{"compound": "FeGa35N36", "space_group": "P3m1", "method": "r²SCAN", "mass density [g/cm³]": 6.08, "decomposition energy (negative if stable) [meV per atom]": 8, "atomisation energy per atom [eV/atom]": 4.47}
{"compound": "Li3SbO4", "space_group": "#13", "method": "r²SCAN", "mass density [g/cm³]": 4.55, "decomposition energy (negative if stable) [meV per atom]": -42, "atomisation energy per atom [eV/atom]": 4.35}
{"compound": "Bi2In2Se5", "space_group": "#164", "method": "r²SCAN+rVV10", "mass density [g/cm³]": 7.09, "decomposition energy (negative if stable) [meV per atom]": 59, "atomisation energy per atom [eV/atom]": 3.14, "DOS at the Fermi level [per eV per atom]": 0.16}
{"compound": "Ta5GeSi2", "space_group": "#140", "method": "r²SCAN", "mass density [g/cm³]": 13.41, "decomposition energy (negative if stable) [meV per atom]": -21, "atomisation energy per atom [eV/atom]": 7.23, "DOS at the Fermi level [per eV per atom]": 0.35}
{"compound": "Sr6Sn2O", "space_group": "#14", "method": "r²SCAN+rVV10", "mass density [g/cm³]": 4.46, "decomposition energy (negative if stable) [meV per atom]": 67, "atomisation energy per atom [eV/atom]": 3.54}
{"compound": "MgCr2O4", "space_group": "#63", "method": "r²SCAN+U", "mass density [g/cm³]": 4.87, "decomposition energy (negative if stable) [meV per atom]": 97, "measured": "MgCr2O4 (magnesiochromite, Fd-3m): density = 4.414 g/cm³"}
{"compound": "MnGe2Se4", "space_group": "#12", "method": "r²SCAN+rVV10", "mass density [g/cm³]": 4.88, "decomposition energy (negative if stable) [meV per atom]": 67, "atomisation energy per atom [eV/atom]": 3.60}
{"compound": "Mg2In2Te5", "space_group": "#5", "system": "spin-paired calculation", "method": "r²SCAN+rVV10", "mass density [g/cm³]": 4.84, "atomisation energy per atom [eV/atom]": 3.07}
{"compound": "Ti3ON", "space_group": "#12", "method": "r²SCAN", "mass density [g/cm³]": 5.16, "decomposition energy (negative if stable) [meV per atom]": 71, "atomisation energy per atom [eV/atom]": 6.26, "DOS at the Fermi level [per eV per atom]": 0.53}
{"compound": "Fe5CoGa6", "space_group": "Cmmm", "method": "r²SCAN", "mass density [g/cm³]": 8.20, "decomposition energy (negative if stable) [meV per atom]": 59, "atomisation energy per atom [eV/atom]": 3.84, "DOS at the Fermi level [per eV per atom]": 0.32}
{"compound": "AgGa24B7N32", "space_group": "#1", "method": "r²SCAN", "mass density [g/cm³]": 5.76, "decomposition energy (negative if stable) [meV per atom]": 266, "atomisation energy per atom [eV/atom]": 4.71}
{"compound": "cristobalite-like GeSe2", "space_group": "#122", "method": "r²SCAN+rVV10", "mass density [g/cm³]": 4.71, "decomposition energy (negative if stable) [meV per atom]": -33, "atomisation energy per atom [eV/atom]": 3.45, "measured": "GeSe2 (amorphous): density = 4.22 g/cm³; GeSe2 (phase not stated): cohesive energy = 3.14 eV per atom (heats of formation)"}
{"compound": "CsCuPtSe5", "space_group": "#11", "method": "r²SCAN+rVV10", "mass density [g/cm³]": 6.20, "decomposition energy (negative if stable) [meV per atom]": 53, "atomisation energy per atom [eV/atom]": 3.56}
{"compound": "Cd3ReO6", "space_group": "P21/c", "method": "r²SCAN", "mass density [g/cm³]": 8.26, "decomposition energy (negative if stable) [meV per atom]": 24, "atomisation energy per atom [eV/atom]": 4.22}
{"compound": "ThFe2Al", "space_group": "#51", "method": "r²SCAN", "mass density [g/cm³]": 8.47, "decomposition energy (negative if stable) [meV per atom]": 0, "atomisation energy per atom [eV/atom]": 4.91, "DOS at the Fermi level [per eV per atom]": 0.58}
{"compound": "LaTaON2", "space_group": "#69", "method": "r²SCAN", "mass density [g/cm³]": 9.20, "decomposition energy (negative if stable) [meV per atom]": 50, "atomisation energy per atom [eV/atom]": 7.06}